## tetragonal Mg5SeS4 (space group I-4), temperature: 300
Boltzmann equation in PET-MAD, on a structure that the potential relaxed and DFT didn't results
off-diagonal fraction κ_OD/κ_L at 300 K (phonon Boltzmann transport, MLFF): 1.04 %
Γ_4ph/Γ_total of heat-carrying modes (300 K, BTE, ML potential): 7.9 %
mean free path above which phonons carry half of the heat at 300 K (Boltzmann transport, machine-learned potential): 104.2 nm
lattice thermal conductivity κ_a at 300 K (Boltzmann transport, ML potential): 16.75 W/mK
MLIP-based phonon thermal conductivity in the b direction at 300 K from Boltzmann transport theory: 16.75 W/mK
c-axis lattice thermal conductivity at 300 K from the Boltzmann transport equation with a machine-learned potential: 15.93 W/mK

## monoclinic MgCd2As2O8 (space group P21/c), temperature: 300
Boltzmann equation in PET-MAD, on a structure that the potential relaxed and DFT didn't results
off-diagonal fraction κ_OD/κ_L at 300 K (phonon Boltzmann transport, MLFF): 50.88 %
Γ_4ph/Γ_total of heat-carrying modes (300 K, BTE, ML potential): 17.8 %
mean free path above which phonons carry half of the heat at 300 K (Boltzmann transport, machine-learned potential): 4.1 nm
lattice thermal conductivity κ_a at 300 K (Boltzmann transport, ML potential): 0.87 W/mK
MLIP-based phonon thermal conductivity in the b direction at 300 K from Boltzmann transport theory: 1.06 W/mK
c-axis lattice thermal conductivity at 300 K from the Boltzmann transport equation with a machine-learned potential: 1.27 W/mK